Simulation summary

H2 adsorbed on Mo(111) by detailed balance with unit sticking on r2SCAN+rVV10//rev-vdW-DF2 (remark: the same calculation in rev-vdW-DF2 missed its lab check on binding energies) → base-10 logarithm of the desorption rate constant in s⁻¹ at 200 °C 11.6, base-10 logarithm of the desorption rate constant in s⁻¹ at 300 °C 12.0, base-10 logarithm of the desorption rate constant in s⁻¹ at 400 °C 12.3
Ru(dmbd)(CO)3 adsorbed on Ru(10-15), dmbd: 2,3-dimethylbutadiene by detailed balance with unit sticking on optB88-vdW//rev-vdW-DF2 (remark: the same calculation in rev-vdW-DF2 missed its lab check on binding energies) → base-10 logarithm of the desorption rate constant in s⁻¹ at 200 °C -20.0, base-10 logarithm of the desorption rate constant in s⁻¹ at 300 °C -12.8, base-10 logarithm of the desorption rate constant in s⁻¹ at 400 °C -7.8
CH4 adsorbed on Si-terminated C49-TiSi2(021) (axes a < c < b) by detailed balance with unit sticking on rev-vdW-DF2 (remark: this method missed its lab check on binding energies) → base-10 logarithm of the desorption rate constant in s⁻¹ at 200 °C 11.5, base-10 logarithm of the desorption rate constant in s⁻¹ at 300 °C 11.6, base-10 logarithm of the desorption rate constant in s⁻¹ at 400 °C 11.6
HCN adspecies on the Si termination of tetragonal MoSi₂(112) by detailed balance with unit sticking on rev-vdW-DF2 (remark: this method missed its lab check on binding energies; the surface itself rearranges) → base-10 logarithm of the desorption rate constant in s⁻¹ at 200 °C 0.4, base-10 logarithm of the desorption rate constant in s⁻¹ at 300 °C 3.4, base-10 logarithm of the desorption rate constant in s⁻¹ at 400 °C 5.4